Computed values

Task: estimate the r2SCAN+rVV10//rev-vdW-DF2 result for SiH₃N(CH₃)₂* → SiH₂N(CH₃)₂* + H* on Cl-precovered, Si-terminated Mo₃Si(110) (8.9 Cl/nm²) (supercell area of 1.35 nm²) (remark: the same calculation in rev-vdW-DF2 missed its lab check on clean surfaces' barriers; the layer rearranges into a higher form than its reference, and a lower one may exist).
Answer: forward activation barrier from the adsorbed reactant 1.69 eV and E_TS relative to the gas-phase reactant 1.17 eV

Q: What does HSE06 give for Os replacing Si (OsSi) in α-quartz SiO₂ (P3₂21, #154) (charge -1, spin 3/2, about C2 symmetry, nucleus: Si with 4 O at 1.60 to 1.62 Å, 3.03 Å from the atom with the most spin, mean of 2 alike)?
A: The net spin within the atom's Voronoi cell is 0.007 electrons, the l = 0 projected spin population in the atom's PAW sphere is 0.001 electrons, the p-projected spin magnetization within the atom's PAW sphere is 0.003 electrons and the N_d↑ − N_d↓ in the atom's PAW sphere is 0.003 electrons.

Task: estimate the r2SCAN+rVV10 result for rhenium ad-atom on a single freestanding sheet of 2H-phase WS₂ (remark: the same atoms are lower as another defect; not checked against measurements).
Answer: binding energy of the free neutral atom to the sheet (positive if bound) 1.18 eV

Q: What does PBEsol give for Ti substituting for Zr at an ⟨a⟩-type edge dislocation on the prismatic plane in Zr (P6₃/mmc, #194) (1/3⟨11-20⟩(11̄00) slip system, line direction ξ = [0001], 1 defect per 10.2 Å of line length)?
A: The shortest interatomic distance to Ti at the core is 2.87 Å, the net charge of Ti at the dislocation core from Löwdin population analysis is 0.35 e, the core-centre distance of the minimum-energy site is 1.8 Å and the percentage excess in Voronoi volume at its preferred site in the pristine core is -4.2 %.

Q: What does r2SCAN+rVV10 give for the reaction Si-Si + HCl → Si-Cl + H-Si of one molecule with one Si-Si bond in amorphous SiOₓ with x = 1.5 (modelled as Si44O66) (at one 2.33 Å bond picked as typical, with the attacked Si bonded to 3 O and 1 Si, and the leaving Si to 1 O and 3 Si at angles of 104°, 108° and 114° to the bond, with the molecule beside it, before it reacts) (remark: the glass is a bond-switching model)?
A: The net atomic charge on the attacked Si (Bader) is 2.23 e, the Bader effective charge of the departing Si atom is 1.16 e, the Bader charge on the Cl atom of the molecule is -0.30 e and the net atomic charge of the transferred H from Bader analysis is 0.32 e.

Q: What does HSE06 on r2SCAN geometries give for an O atom (bonded to 4 Zn; to 5 Zn without the defect; 3.43 Å from the defect) at interstitial H (charge -1; as a hydroxyl; nearest metals Zn at 2.2 Å, Zn at 2.4 Å, Zn at 2.5 Å, Zn at 2.5 Å and Zn at 2.6 Å) in amorphous In-Zn-O with In:Zn = 1:2 (remark: such values missed their lab check; a learned potential made the glass; it may ionize in a larger cell; metals trap two of the electrons, and in HSE06 such forms are almost never as stable as charge +1; includes a lasting rearrangement of the glass)?
A: The ¹⁷O C_Q is -2.54 MHz.

Q: What does rev-vdW-DF2//r2SCAN+rVV10 give for the removal of one surface atom as RhF3(g) on initially bare Rh(100), after adsorbing 3.5 F per nm² (1.15 nm² cell) (remark: not checked against measurements; an upper bound)?
A: The ΔE_rem (minimum over sites found, any ligands supplied by the surface) is 5.91 eV.

Task: estimate the HSE06 result for P replacing O (PO) in beta-Ga₂O₃ (C2/m, #12) (O site, CN = 3 (Ga), d_avg = 1.91 Å, M = 0 μB (q = +3), 1 μB (q = +2), metastable at q = +3) (remark: it has rearranged away from the named sites; one charge is never the lowest (negative U); from an extrapolated curve; such barriers missed their lab check, and real ones can be far lower).
Answer: classical barrier for electron capture at charge state +3 (configuration-coordinate diagram) 0.12 eV and Marcus activation energy for electron capture by the defect in charge state +3 0.08 eV